Simulation summary

rhombohedral C4MoTi2W (space group #160) by MACE-MPA-0 (machine-learned potential) => formation enthalpy -0.41 eV/atom
monoclinic Cu10PtRh (space group #12) by LDA => DOS near EF (about ±0.4 eV) 0.410 states/eV per atom
Li3LaAs2 (space group P-3m1) by HSE06 => lowest optical-branch frequency at the BZ center (negative for an imaginary mode) 106.7 cm^-1
Sc4PN3 (space group Pm-3m) by PET-OMat-S (machine-learned potential) (remark: doubtful: the cell and its end members may not have kept one structure) => excess enthalpy over a mechanical mixture of Fm-3m ScN and Fm-3m ScP 345.6 meV per atom